Computed values

Compound; Functional; Longest carbon-carbon bond length in the adsorbate [angstrom]
cyclo[CH(SiI₂)CHCHCHCH] on Ni-terminated δ-Ni₂Si(100) (axes b < a < c); rev-vdW-DF2; 1.52